Calculated properties

Calculations on Cr_{i} in α-quartz silicon(IV) oxide (P3_221, #154) with HSE (remark: a lower state may be missing; the carriers may be the host's own; a charge may not be stable; this method missed its lab check) yield a highest stable defect charge state of 3 e.
Calculations on Cr_{Zr} in triclinic ordered Hf0.5Zr0.5O2 (P-1, #2) (chemically ordered alloy) with DD-RSH-CAM (remark: a charge may not be stable; this method missed its lab check) yield a highest stable defect charge state of 2 e.
Calculations on As_{B} in monoclinic Al7BN8 (Cm, #8) (chemically ordered alloy) with r2SCAN with HSE06 band edges (remark: a further charge may be stable) yield a highest stable defect charge state of 2 e and a lowest charge state that is stable of -2 e.
With DD-RSH-CAM, we obtain for Mo_{Cd} in wurtzite cadmium(II) sulfide a highest stable defect charge state of 2 e and a lowest charge state that is stable of 0.00 e.
With DD-RSH-CAM, we obtain for Hf_{Ge} in germanium (Ge) (remark: a charge may not be stable; a further charge may be stable; this method missed its lab check) a highest stable defect charge state of 0.00 e and a lowest charge state that is stable of -1 e.
Calculations on Na_{C} in zinc-blende carborundum with HSE yield a highest stable defect charge state of 3 e and a lowest charge state that is stable of 0.00 e.
With r2SCAN with HSE06 band edges, we obtain for Ru_{Zr} in tetragonal zirconium oxide (ZrO2) (P4_2/nmc, #137) (remark: a further charge may be stable) a highest stable defect charge state of 4 e and a lowest charge state that is stable of -4 e.
Calculations on Al on Si's site in HfSiO4 (I41/amd) with HSE (remark: a further charge may be stable; not checked against measurements) yield a highest stable defect charge state of 0.00 e and a lowest charge state that is stable of -1 e.
With HSE, we obtain for Ru_{Mo} in 2H-molybdenum(IV) telluride a highest stable defect charge state of 1 e.
With HSE, we obtain for Ta on Ga's site in zinc-blende GaAs (F-43m) (remark: a charge may not be stable) a highest stable defect charge state of 2 e.
Calculations on Ni_{i} in gallium mononitride (GaN) with r2SCAN with HSE06 band edges (remark: a lower state may be missing; a further charge may be stable) yield a highest stable defect charge state of 2 e and a lowest charge state that is stable of 0.00 e.
With HSE, we obtain for Li on Cd's site in wurtzite CdSe (P63mc) (remark: a further charge may be stable; not checked against measurements) a highest stable defect charge state of 1 e and a lowest charge state that is stable of -1 e.